Calculated properties

With r2SCAN+rVV10, we obtain for Hf2Se (P4/nmm) a magnetization M of 0.00 μB/atom. With r²SCAN, we obtain for Ca2CdS3 (Fdd2) a crystallographic density Dx of 2.75 g cm⁻³, an energy relative to the most stable decomposition products of 229 meV/atom and a cohesive energy of 4.03 eV atom⁻¹. Calculations on the (100) surface of zircon-type ScVO4 (I41/amd) (atoms: as cut, against: InP) with r2SCAN+rVV10 yield a semilocal ionization energy of 7.91 eV and a χ (semilocal DFT) of 4.89 eV. With r²SCAN, we obtain for hexagonal BaAl2O4 (P63) a formation energy per atom of -3.33 eV atom⁻¹. Experiment gives BaAl2O4 (hexagonal, P63) a formation enthalpy of -2324.2 kJ/mol, or -3.4412 eV/atom (298 K). Calculations on MnPtAsO6 (P-31c) with r2SCAN+rVV10 yield an atomic volume of 10.1 A^3/atom. Calculations on InSn3Sb (P21/m) with r2SCAN+rVV10 yield a crystallographic density Dx of 7.04 g cm⁻³, an energy relative to the most stable decomposition products of 180 meV/atom, a cohesive energy of 3.07 eV atom⁻¹ and a density of states at the Fermi level of 0.44 per eV per atom. With r2SCAN+rVV10, we obtain for the Pb18PdTiO22 (100) surface (I4) a surface formation energy of 0.67 J/m². With r²SCAN, we obtain for the SrNiSi3 (100) surface (I4mm) a DFT-r2SCAN adsorption energy of atomic hydrogen of -0.294 eV, an E_ads of CO (r2SCAN) of -1.53 eV and an E_ads(H) − E_ads(CO) (r²SCAN) of 1.23 eV.